| compound | space group | system | functional | remark | result |
|---|---|---|---|---|---|
| monoclinic InGaZnO4 | P2/m, monoclinic | N_O-Sn_Ga, ordered cation arrangement, O site bonded to 2 Ga and 2 Zn at 2.03 Å on average, net magnetization 1 μB (q = +3), 0 μB (q = +2) | hybrid DFT (HSE06) | one charge is never the lowest (negative U); the pair isn't bound at some charges | transition level above valence band (+3/+2) 0.58 eV; transition level below conduction band (+3/+2) 2.44 eV |
| the reaction SiClCH3* → SiCH3* + Cl* on Si-terminated Mo5Si3(110) | - | - | optB88-vdW//rev-vdW-DF2 | the same calculation in rev-vdW-DF2 missed its lab check | activation barrier from the adsorbed reactant 0.76 eV |